tetragonal strontium rhodium phosphide (Sr2Rh6P5) in I4/mmm, #139 by DFT-r2SCAN (remark: metallic, and in good metals electrons carry most of the heat) → electronic thermal conductivity LσT at 300 K (Wiedemann–Franz) 22 W/mK, Pugh's ratio B/G 2.13, longitudinal sound velocity 5.04 km s⁻¹, transverse speed of sound 2.71 km s⁻¹, Debye velocity 3.02 km s⁻¹, Debye temperature T_D 347 K, minimum lattice thermal conductivity 0.87 W/mK
Nb6NiIr in Pm-3 by DFT-r2SCAN (remark: metallic, and in good metals electrons carry most of the heat) → electronic thermal conductivity LσT at 300 K (Wiedemann–Franz) 11 W/mK, Pugh's ratio B/G 2.25, longitudinal sound velocity 5.81 km s⁻¹, transverse speed of sound 3.07 km s⁻¹, Debye velocity 3.43 km s⁻¹, Debye temperature T_D 399 K, minimum lattice thermal conductivity 1.0 W/mK
B2 RuSi by DFT-r2SCAN (remark: metallic, and in good metals electrons carry most of the heat) → electronic thermal conductivity LσT at 300 K (Wiedemann–Franz) 160 W/mK, Pugh's ratio B/G 2.36, longitudinal sound velocity 7.12 km s⁻¹, transverse speed of sound 3.71 km s⁻¹, Debye velocity 4.15 km s⁻¹, Debye temperature T_D 534 K, minimum lattice thermal conductivity 1.5 W/mK
hexagonal La2Cu2GeSi in P-6m2, #187 by DFT-r2SCAN (remark: metallic, and in good metals electrons carry most of the heat) → electronic thermal conductivity LσT at 300 K (Wiedemann–Franz) 13 W/mK, Pugh's ratio B/G 1.78, longitudinal sound velocity 4.81 km s⁻¹, transverse speed of sound 2.73 km s⁻¹, Debye velocity 3.03 km s⁻¹, Debye temperature T_D 323 K, minimum lattice thermal conductivity 0.73 W/mK
tetragonal holmium cobalt boride (HoCo2B2) in I4/mmm, #139 by DFT-r2SCAN (remark: metallic, and in good metals electrons carry most of the heat) → electronic thermal conductivity LσT at 300 K (Wiedemann–Franz) 60 W/mK, Pugh's ratio B/G 1.33, longitudinal sound velocity 5.99 km s⁻¹, transverse speed of sound 3.67 km s⁻¹, Debye velocity 4.05 km s⁻¹, Debye temperature T_D 535 K, minimum lattice thermal conductivity 1.5 W/mK
HfZrZn2 in Fm-3m by DFT-r2SCAN (remark: metallic, and in good metals electrons carry most of the heat) → electronic thermal conductivity LσT at 300 K (Wiedemann–Franz) 30 W/mK, Pugh's ratio B/G 2.25, longitudinal sound velocity 4.55 km s⁻¹, transverse speed of sound 2.40 km s⁻¹, Debye velocity 2.69 km s⁻¹, Debye temperature T_D 305 K, minimum lattice thermal conductivity 0.76 W/mK
orthorhombic Ba-Mg-In compound Ba3Mg3In8 in Immm, #71 by DFT-r2SCAN (remark: metallic, and in good metals electrons carry most of the heat) → electronic thermal conductivity LσT at 300 K (Wiedemann–Franz) 19 W/mK, Pugh's ratio B/G 1.46, longitudinal sound velocity 3.59 km s⁻¹, transverse speed of sound 2.15 km s⁻¹, Debye velocity 2.38 km s⁻¹, Debye temperature T_D 230 K, minimum lattice thermal conductivity 0.46 W/mK
rhombohedral Ta-Mo compound Ta3Mo2 in R-3m, #166 by DFT-r2SCAN (remark: metallic, and in good metals electrons carry most of the heat) → electronic thermal conductivity LσT at 300 K (Wiedemann–Franz) 58 W/mK, Pugh's ratio B/G 2.94, longitudinal sound velocity 4.82 km s⁻¹, transverse speed of sound 2.33 km s⁻¹, Debye velocity 2.62 km s⁻¹, Debye temperature T_D 304 K, minimum lattice thermal conductivity 0.80 W/mK
Y3RuAu2 in P4/mmm by DFT-r2SCAN (remark: metallic, and in good metals electrons carry most of the heat) → electronic thermal conductivity LσT at 300 K (Wiedemann–Franz) 41 W/mK, Pugh's ratio B/G 2.63, longitudinal sound velocity 3.98 km s⁻¹, transverse speed of sound 2.00 km s⁻¹, Debye velocity 2.25 km s⁻¹, Debye temperature T_D 239 K, minimum lattice thermal conductivity 0.57 W/mK
tetragonal lanthanum palladium silicide (LaPdSi) in I41md, #109 by DFT-r2SCAN (remark: metallic, and in good metals electrons carry most of the heat) → electronic thermal conductivity LσT at 300 K (Wiedemann–Franz) 8.9 W/mK, Pugh's ratio B/G 3.00, longitudinal sound velocity 4.60 km s⁻¹, transverse speed of sound 2.21 km s⁻¹, Debye velocity 2.49 km s⁻¹, Debye temperature T_D 262 K, minimum lattice thermal conductivity 0.63 W/mK
hexagonal Zr4SnC2Sb in P-6m2, #187 by DFT-r2SCAN (remark: metallic, and in good metals electrons carry most of the heat) → electronic thermal conductivity LσT at 300 K (Wiedemann–Franz) 25 W/mK, Pugh's ratio B/G 2.09, longitudinal sound velocity 5.61 km s⁻¹, transverse speed of sound 3.03 km s⁻¹, Debye velocity 3.39 km s⁻¹, Debye temperature T_D 384 K, minimum lattice thermal conductivity 0.94 W/mK
MoRh5 in P-62m by DFT-r2SCAN (remark: metallic, and in good metals electrons carry most of the heat) → electronic thermal conductivity LσT at 300 K (Wiedemann–Franz) 43 W/mK, Pugh's ratio B/G 2.28, longitudinal sound velocity 6.17 km s⁻¹, transverse speed of sound 3.25 km s⁻¹, Debye velocity 3.63 km s⁻¹, Debye temperature T_D 449 K, minimum lattice thermal conductivity 1.2 W/mK